ScInAl2N4 in R3m, C substituting for N (next to 3 Al and 3 In), 1 in 16 by DFT-PBE => lattice parameter a 3.087 Å, unit cell dimension c 30.43 Å, average of the 6 shortest interatomic distances from the doping site 2.217 Å, ΔV/V (per-atom volumes) 0.837 %
K2AlF5 in P4/mmm, Si substituting for Al, 1 in 4 by DFT-PBEsol => lattice parameter a 6.032 Å, unit cell dimension c 3.741 Å, average of the 6 shortest interatomic distances from the doping site 1.723 Å, ΔV/V (per-atom volumes) 5.319 %
InBNP in R3m by DFT-PBE => lattice parameter a 3.391 Å, unit cell dimension c 17.00 Å
1T-platinum disulphide, S-site Te, 1/18 substitution by rev-vdW-DF2 => lattice parameter a 3.601 Å, unit cell dimension c 5.109 Å, average of the 3 shortest interatomic distances from the doping site 2.625 Å, ΔV/V (per-atom volumes) 3.256 %